Computed values

r2SCAN+rVV10 predicts that a free-standing slab model of the anatase (I41/amd) TiO2 (101) surface containing 6 cation layers (2×1 in-plane supercell, bare slab, 2 Gd replacing Ti plus 1 O vacancy in a 39 Å² cell, dopants in the topmost cation layer) (remark: not checked against measurements) has a mean effective coordination number of Gd of 4.9, a mean bond length of Gd of 2.253 Å, a mean Bader charge of Gd of 2.12 e, a shortest distance from Gd to Gd of 3.77 Å, a shortest distance from Gd to O vacancy of 0.57 Å and a mean change in the bond vectors far from the dopants of 0.02 Å.
r2SCAN+rVV10 predicts that a free-standing (111) film of 6 cation layers cut from monoclinic (P21/c) HfO2 (bare, doped with 2 Gd for Hf and 1 O vacancy per 49 Å² cell, dopants in the outermost cation layer) (remark: not checked against measurements) has a mean effective coordination number of Gd of 5.55, a mean bond length of Gd of 2.314 Å, a mean Bader charge of Gd of 2.14 e, a shortest distance from Gd to Gd of 3.69 Å, a shortest distance from Gd to O vacancy of 1.91 Å and a mean change in the bond vectors far from the dopants of 0.01 Å.